rock-salt strontium monosulfide, +3% uniaxial strain along [001], other dimensions held / HSE03 / computed band gap 3.3 eV [measured: unstrained SrS (Fm-3m): band gap = 4.1 eV (298 K)]
CaCo10Mn (P6/mmm, #191), on the lattice of CaTiCo10 / rev-vdW-DF2 / computed band gap 0.0 eV
Al4SSe2Te, two-dimensional crystal, +6% biaxial strain in its plane / HSE06@PBE / computed band gap 2.1 eV
RhPtTi2 (P4/mmm) / GGA-PBE / computed band gap 0.0 eV